DFT results

r2SCAN gives F3 Na1 Tl2 in No. 139 a calculated energy gap of 3.24 eV.
HSE06 predicts that Cl4 N1 Re1 Tl2 in No. 99 has a calculated energy gap of 1.88 eV.